{"compound": "CrB-type VB", "method": "r2SCAN", "intrinsic resistivity at 300 K [uOhm cm]": 10.1, "experiment": "resistivity = 35 μΩ cm (approximate)"}
{"compound": "Ti5N4", "space_group": "I4/m, no. 87", "method": "PBEsol", "intrinsic resistivity at 300 K [uOhm cm]": 38.5}